Compound & Symmetry & System & Functional & Resistivity times mean free path, ρλ (along c) [10⁻¹⁶ Ω m²] \\
\hline
Nb2AlC & R-3m & - & r2SCAN & 13.15 \\
hexagonal PtTiSi & P6$_3$mc, No. 186 & same cell size and shape as TiCoSi & PBEsol & 17.78 \\